Calculated properties

r2SCAN run on amorphous InGaZnO4 of low density (4.75 g/cm³), O atom (bonded to 2 In and 1 Ga; 1.81 Å from the defect) at interstitial H (charge +1; as a hydroxyl; nearest metals Ga at 2.4 Å, Ga at 2.6 Å, Zn at 2.7 Å, Zn at 2.9 Å and In at 3.2 Å) (remark: not checked against measurements; a learned potential made the glass; without the cell's charged background, about 0.2 eV higher per unit of positive charge; with the core hole its sign may differ) finished: ΔEB(O 1s, initial state) with respect to the pristine-film O average = 0.15 eV, ΔEB(O 1s, initial state) with respect to the same site in the defect-free cell = 0.35 eV
r2SCAN run on amorphous oxide with a metal composition of In:Ga:Zn = 2:3:1, O atom (bonded to 1 In and 2 Ga; 3.84 Å from the defect) at interstitial H (charge +1; as a hydroxyl; nearest metals Ga at 2.4 Å, In at 2.4 Å, Zn at 2.5 Å, Ga at 2.6 Å and Ga at 2.9 Å) (remark: not checked against measurements; a learned potential made the glass; without the cell's charged background, about 0.2 eV higher per unit of positive charge; with the core hole its sign may differ) finished: ΔEB(O 1s, initial state) with respect to the pristine-film O average = 0.45 eV, ΔEB(O 1s, initial state) with respect to the same site in the defect-free cell = 0.38 eV
r2SCAN run on amorphous In-Zn oxide (In:Zn = 5:1), O atom (bonded to 1 In and 3 Zn; 3.56 Å from the defect) at an O vacancy (charge +2; the missing O was bonded to 1 In and 2 Zn; nearest metals In at 2.4 Å, Zn at 2.4 Å, Zn at 2.7 Å, In at 3.6 Å and In at 3.7 Å) (remark: not checked against measurements; a learned potential made the glass; without the cell's charged background, about 0.2 eV higher per unit of positive charge; with the core hole its sign may differ) finished: ΔEB(O 1s, initial state) with respect to the pristine-film O average = 0.00 eV, ΔEB(O 1s, initial state) with respect to the same site in the defect-free cell = 0.28 eV
r2SCAN run on a-In2O3, O atom (neighbours In at 2.11 Å (which has 5 O), In at 2.11 Å (5 O), In at 2.15 Å (5 O), In at 2.30 Å (5 O)), defect-free, melt-quenched sample 3 (remark: not checked against measurements; a learned potential made the glass) finished: ΔEB(O 1s, initial state) with respect to the pristine-film O average = 0.70 eV
r2SCAN run on amorphous oxide with a metal composition of In:Ga:Zn = 2:1:1, O atom (neighbours Ga at 1.83 Å (which has 4 O), In at 2.13 Å (5 O), In at 2.16 Å (5 O)), defect-free, melt-quenched sample 7 (remark: not checked against measurements; a learned potential made the glass) finished: ΔEB(O 1s, initial state) with respect to the pristine-film O average = -0.20 eV
r2SCAN run on amorphous oxide with a metal composition of In:Ga:Zn = 5:1:6, O atom (bonded to 1 In and 3 Zn; 3.03 Å from the defect) at an O vacancy holding one H (charge -1; as H on metal; the missing O was bonded to 2 In and 2 Zn; nearest metals Zn at 2.0 Å, Zn at 2.1 Å, In at 2.1 Å, In at 2.3 Å and In at 3.7 Å) (remark: not checked against measurements; a learned potential made the glass; metals trap two of the electrons, and in HSE06 such forms are almost never as stable as charge +1; includes a lasting rearrangement of the glass; without the cell's charged background, about 0.2 eV higher per unit of positive charge; with the core hole its sign may differ) finished: ΔEB(O 1s, initial state) with respect to the pristine-film O average = 0.39 eV, ΔEB(O 1s, initial state) with respect to the same site in the defect-free cell = 0.12 eV